| formula | case | functional | remark | onset of the O K-edge absorption (where the cross-section reaches 0.25 Mb) [eV] | centroid of the O K-edge absorption (over 528 to 548 eV) [eV] | peak energy of the O K-edge absorption (1st of 3 peaks) [eV] | peak energy of the O K-edge absorption (2nd of 3 peaks) [eV] | peak energy of the O K-edge absorption (3rd of 3 peaks) [eV] |
|---|---|---|---|---|---|---|---|---|
| In-Zn-O in the amorphous phase (In:Zn at. ratio 1:5) | O atom (neighbours Zn at 2.00 Å (which has 4 O), Zn at 2.00 Å (3 O), Zn at 2.14 Å (4 O), In at 2.22 Å (6 O); 3.25 Å from the defect) at an O vacancy (charge 0; the missing O was bonded to 4 Zn; nearest metals Zn at 1.6 Å, Zn at 1.8 Å, Zn at 1.8 Å, Zn at 2.2 Å and Zn at 2.7 Å), 1 eV broadening, energy scale calibrated to ZnO's measured peak | r2SCAN with a full core hole | such values missed their lab check; a learned potential made the glass; it may ionize in a larger cell | 531.45 | 538.39 | 533.4 | 537.2 | 541.9 |